two-atom system of uncharged Al and Kr in free space, lowest electronic state found, relative to the separate atoms by scalar-relativistic r2SCAN (remark: not checked against measurements) => interaction energy (0.2 Å apart) 8891.3 eV, interaction energy (0.25 Å apart) 5555.2 eV, interaction energy (0.3 Å apart) 3620.7 eV, interaction energy (0.35 Å apart) 2466.3 eV, interaction energy (0.4 Å apart) 1753.8 eV, interaction energy (0.45 Å apart) 1294.8 eV
two-atom system of uncharged K and Sr in free space, lowest electronic state found, relative to the separate atoms by scalar-relativistic MP2 (remark: not checked against measurements) => interaction energy (2.6 Å apart) 2.158 eV, interaction energy (2.8 Å apart) 1.516 eV, interaction energy (3 Å apart) 1.028 eV, interaction energy (3.25 Å apart) 0.591 eV, interaction energy (3.5 Å apart) 0.314 eV, interaction energy (3.75 Å apart) 0.153 eV
two-atom system of uncharged Ga and Rh in free space, lowest electronic state found, relative to the separate atoms by scalar-relativistic MP2 (remark: not checked against measurements; far from CCSD(T), as second order isn't enough) => interaction energy (1.5 Å apart) 9.707 eV, interaction energy (1.6 Å apart) 3.943 eV, interaction energy (1.8 Å apart) -1.898 eV, interaction energy (2 Å apart) -3.955 eV
two-atom system of uncharged Zn and Ga in free space, lowest electronic state found, relative to the separate atoms by scalar-relativistic CCSD(T) (remark: not checked against measurements) => interaction energy (0.7 Å apart) 470.3 eV, interaction energy (0.8 Å apart) 282.5 eV, interaction energy (1 Å apart) 101.5 eV, interaction energy (1.1 Å apart) 62.01 eV, interaction energy (1.2 Å apart) 39.04 eV, interaction energy (1.3 Å apart) 25.22 eV
an isolated pair of neutral H and Kr atoms, lowest electronic state found, relative to the separate atoms by scalar-relativistic ωB97M-V (remark: not checked against measurements) => interaction energy (0.25 Å apart) 468.6 eV, interaction energy (0.3 Å apart) 314.5 eV, interaction energy (0.35 Å apart) 223.5 eV, interaction energy (0.4 Å apart) 165.4 eV, interaction energy (0.45 Å apart) 125.5 eV, interaction energy (0.5 Å apart) 96.51 eV
an isolated pair of neutral Si and Ca atoms, lowest electronic state found, relative to the separate atoms by scalar-relativistic LDA (remark: not checked against measurements) => interaction energy (0.15 Å apart) 9921.1 eV, interaction energy (0.2 Å apart) 5687.3 eV, interaction energy (0.25 Å apart) 3585.0 eV, interaction energy (0.3 Å apart) 2451.9 eV, interaction energy (0.35 Å apart) 1744.5 eV, interaction energy (0.4 Å apart) 1230.9 eV
two-atom system of uncharged Cr and Zr in free space, lowest electronic state found, relative to the separate atoms by scalar-relativistic MP2 (remark: not checked against measurements) => interaction energy (0.8 Å apart) 295.3 eV, interaction energy (0.9 Å apart) 168.4 eV, interaction energy (1 Å apart) 96.96 eV, interaction energy (1.1 Å apart) 55.12 eV
two-atom system of uncharged H and Y in free space, lowest electronic state found, relative to the separate atoms by scalar-relativistic PBE0 (remark: not checked against measurements) => interaction energy (0.6 Å apart) 65.10 eV, interaction energy (0.7 Å apart) 39.27 eV, interaction energy (0.8 Å apart) 24.17 eV, interaction energy (0.9 Å apart) 14.97 eV, interaction energy (1 Å apart) 9.093 eV, interaction energy (1.1 Å apart) 5.171 eV
two-atom system of uncharged S and Zr in free space, lowest electronic state found, relative to the separate atoms by scalar-relativistic Hartree-Fock (remark: not checked against measurements) => interaction energy (1.1 Å apart) 78.55 eV, interaction energy (1.2 Å apart) 51.51 eV, interaction energy (1.3 Å apart) 33.91 eV, interaction energy (1.4 Å apart) 21.85 eV, interaction energy (1.5 Å apart) 13.18 eV, interaction energy (1.6 Å apart) 7.138 eV
two-atom system of uncharged Mn and Ta in free space, lowest electronic state found, relative to the separate atoms by scalar-relativistic MP2 (remark: not checked against measurements) => interaction energy (0.4 Å apart) 4513.6 eV, interaction energy (0.45 Å apart) 3130.1 eV, interaction energy (0.5 Å apart) 2230.3 eV, interaction energy (0.6 Å apart) 1197.7 eV, interaction energy (0.7 Å apart) 655.3 eV, interaction energy (0.8 Å apart) 359.4 eV
two-atom system of uncharged Li and Ir in free space, lowest electronic state found, relative to the separate atoms by scalar-relativistic Hartree-Fock (remark: not checked against measurements) => interaction energy (0.125 Å apart) 9564.2 eV, interaction energy (0.15 Å apart) 6796.2 eV, interaction energy (0.2 Å apart) 3748.1 eV, interaction energy (0.25 Å apart) 2283.3 eV, interaction energy (0.3 Å apart) 1497.0 eV, interaction energy (0.35 Å apart) 1025.3 eV
two-atom system of uncharged Ga and Y in free space, lowest electronic state found, relative to the separate atoms by scalar-relativistic PBE0 (remark: not checked against measurements) => interaction energy (0.7 Å apart) 586.5 eV, interaction energy (0.8 Å apart) 345.3 eV, interaction energy (0.9 Å apart) 215.5 eV, interaction energy (1 Å apart) 139.5 eV, interaction energy (1.1 Å apart) 91.91 eV, interaction energy (1.2 Å apart) 60.97 eV
two-atom system of uncharged Sr and Ba in free space, lowest electronic state found, relative to the separate atoms by scalar-relativistic PBE0 (remark: not checked against measurements) => interaction energy (0.8 Å apart) 623.7 eV, interaction energy (0.9 Å apart) 404.8 eV, interaction energy (1 Å apart) 274.7 eV, interaction energy (1.1 Å apart) 191.2 eV, interaction energy (1.2 Å apart) 134.5 eV, interaction energy (1.3 Å apart) 95.84 eV
two-atom system of uncharged F and Ru in free space, lowest electronic state found, relative to the separate atoms by scalar-relativistic LDA (remark: not checked against measurements) => interaction energy (0.5 Å apart) 785.1 eV, interaction energy (0.6 Å apart) 421.5 eV, interaction energy (0.7 Å apart) 229.9 eV, interaction energy (0.8 Å apart) 130.0 eV, interaction energy (0.9 Å apart) 75.67 eV, interaction energy (1 Å apart) 43.97 eV
two-atom system of uncharged Y and Re in free space, lowest electronic state found, relative to the separate atoms by scalar-relativistic ωB97M-V (remark: not checked against measurements; lacks spin-orbit coupling, which matters here) => interaction energy (1.8 Å apart) 2.460 eV, interaction energy (2 Å apart) -0.219 eV, interaction energy (2.2 Å apart) -1.055 eV
an isolated pair of neutral As and Nb atoms, lowest electronic state found, relative to the separate atoms by scalar-relativistic CCSD(T) (remark: not checked against measurements) => interaction energy (0.9 Å apart) 245.9 eV, interaction energy (1 Å apart) 159.6 eV, interaction energy (1.1 Å apart) 104.2 eV, interaction energy (1.2 Å apart) 67.97 eV, interaction energy (1.3 Å apart) 43.61 eV, interaction energy (1.4 Å apart) 27.45 eV
two-atom system of uncharged Ta and Re in free space, lowest electronic state found, relative to the separate atoms by scalar-relativistic LDA (remark: not checked against measurements; lacks spin-orbit coupling, which matters here) => interaction energy (1.1 Å apart) 151.7 eV, interaction energy (1.2 Å apart) 87.86 eV, interaction energy (1.3 Å apart) 49.01 eV, interaction energy (1.4 Å apart) 25.22 eV, interaction energy (1.5 Å apart) 10.75 eV, interaction energy (1.6 Å apart) 2.144 eV
two-atom system of uncharged Ti and Bi in free space, lowest electronic state found, relative to the separate atoms by scalar-relativistic PBE0 (remark: not checked against measurements) => interaction energy (0.3 Å apart) 10218.4 eV, interaction energy (0.35 Å apart) 6838.7 eV, interaction energy (0.4 Å apart) 4687.6 eV, interaction energy (0.45 Å apart) 3322.6 eV, interaction energy (0.5 Å apart) 2426.4 eV, interaction energy (0.6 Å apart) 1355.9 eV
two-atom system of uncharged Be and Ca in free space, lowest electronic state found, relative to the separate atoms by scalar-relativistic MP2 (remark: not checked against measurements; less sure, as one determinant describes the pair poorly) => interaction energy (2.6 Å apart) 0.716 eV, interaction energy (2.8 Å apart) 0.457 eV
an isolated pair of neutral Ni and Ba atoms, lowest electronic state found, relative to the separate atoms by scalar-relativistic ωB97M-V (remark: not checked against measurements) => interaction energy (0.7 Å apart) 710.1 eV, interaction energy (0.8 Å apart) 420.9 eV, interaction energy (0.9 Å apart) 249.1 eV, interaction energy (1 Å apart) 148.9 eV, interaction energy (1.1 Å apart) 90.53 eV, interaction energy (1.2 Å apart) 55.73 eV
two-atom system of uncharged F and Lu in free space, lowest electronic state found, relative to the separate atoms by scalar-relativistic ωB97M-V (remark: not checked against measurements) => interaction energy (0.5 Å apart) 928.2 eV, interaction energy (0.6 Å apart) 504.4 eV, interaction energy (0.7 Å apart) 279.1 eV, interaction energy (0.8 Å apart) 158.2 eV, interaction energy (0.9 Å apart) 92.05 eV, interaction energy (1 Å apart) 53.99 eV
two-atom system of uncharged Kr and Bi in free space, lowest electronic state found, relative to the separate atoms by scalar-relativistic ωB97M-V (remark: not checked against measurements; lacks spin-orbit coupling, which matters here) => interaction energy (1.1 Å apart) 185.7 eV, interaction energy (1.2 Å apart) 125.9 eV, interaction energy (1.3 Å apart) 86.90 eV, interaction energy (1.4 Å apart) 60.61 eV, interaction energy (1.5 Å apart) 42.53 eV, interaction energy (1.6 Å apart) 29.95 eV
an isolated pair of neutral Pd and Te atoms, lowest electronic state found, relative to the separate atoms by scalar-relativistic ωB97M-V (remark: not checked against measurements) => interaction energy (0.35 Å apart) 9005.3 eV, interaction energy (0.4 Å apart) 6229.0 eV, interaction energy (0.45 Å apart) 4511.6 eV, interaction energy (0.5 Å apart) 3360.0 eV, interaction energy (0.6 Å apart) 1912.5 eV, interaction energy (0.7 Å apart) 1102.5 eV
two-atom system of uncharged Mg and Ga in free space, lowest electronic state found, relative to the separate atoms by scalar-relativistic Hartree-Fock (remark: not checked against measurements) => interaction energy (1.8 Å apart) 4.233 eV, interaction energy (2 Å apart) 2.363 eV, interaction energy (2.2 Å apart) 1.259 eV, interaction energy (2.4 Å apart) 0.582 eV, interaction energy (2.6 Å apart) 0.267 eV
two-atom system of uncharged Nb and Rh in free space, lowest electronic state found, relative to the separate atoms by scalar-relativistic r2SCAN (remark: not checked against measurements) => interaction energy (0.7 Å apart) 898.2 eV, interaction energy (0.8 Å apart) 528.5 eV, interaction energy (0.9 Å apart) 308.5 eV, interaction energy (1 Å apart) 182.2 eV, interaction energy (1.1 Å apart) 108.8 eV, interaction energy (1.2 Å apart) 64.39 eV
two-atom system of uncharged Si and Zr in free space, lowest electronic state found, relative to the separate atoms by scalar-relativistic PBE0 (remark: not checked against measurements) => interaction energy (1.1 Å apart) 70.91 eV, interaction energy (1.2 Å apart) 45.62 eV, interaction energy (1.3 Å apart) 28.90 eV, interaction energy (1.4 Å apart) 18.14 eV, interaction energy (1.5 Å apart) 11.05 eV, interaction energy (1.6 Å apart) 6.177 eV
two-atom system of uncharged Sr and Au in free space, lowest electronic state found, relative to the separate atoms by scalar-relativistic ωB97M-V (remark: not checked against measurements) => interaction energy (0.35 Å apart) 10176.3 eV, interaction energy (0.4 Å apart) 7015.7 eV, interaction energy (0.45 Å apart) 4930.4 eV, interaction energy (0.5 Å apart) 3499.7 eV, interaction energy (0.6 Å apart) 1885.3 eV, interaction energy (0.7 Å apart) 1098.6 eV
two-atom system of uncharged B and Al in free space, lowest electronic state found, relative to the separate atoms by scalar-relativistic ωB97M-V (remark: not checked against measurements) => interaction energy (0.3 Å apart) 746.6 eV, interaction energy (0.35 Å apart) 532.5 eV, interaction energy (0.4 Å apart) 384.9 eV, interaction energy (0.45 Å apart) 282.0 eV, interaction energy (0.5 Å apart) 209.9 eV, interaction energy (0.6 Å apart) 122.1 eV
two-atom system of uncharged Al and Pb in free space, lowest electronic state found, relative to the separate atoms by scalar-relativistic Hartree-Fock (remark: not checked against measurements; lacks spin-orbit coupling, which matters here) => interaction energy (1.6 Å apart) 13.26 eV, interaction energy (1.8 Å apart) 6.195 eV, interaction energy (2 Å apart) 2.383 eV, interaction energy (2.2 Å apart) 0.244 eV, interaction energy (2.4 Å apart) -0.771 eV
two-atom system of uncharged Pt and Pb in free space, lowest electronic state found, relative to the separate atoms by scalar-relativistic CCSD(T) (remark: not checked against measurements; lacks spin-orbit coupling, which matters here) => interaction energy (2 Å apart) -0.649 eV, interaction energy (2.2 Å apart) -3.473 eV
isolated S⁰–S⁰ atom pair, lowest electronic state found, relative to the separate atoms by scalar-relativistic MP2 (remark: not checked against measurements) => interaction energy (1 Å apart) 69.72 eV, interaction energy (1.1 Å apart) 42.48 eV, interaction energy (1.2 Å apart) 24.13 eV, interaction energy (1.3 Å apart) 12.28 eV, interaction energy (1.4 Å apart) 4.839 eV, interaction energy (1.5 Å apart) 0.315 eV
two-atom system of uncharged Mg and Sb in free space, lowest electronic state found, relative to the separate atoms by scalar-relativistic Hartree-Fock (remark: not checked against measurements; the basis may hold a barely bound electron too tightly) => interaction energy (0.4 Å apart) 2209.2 eV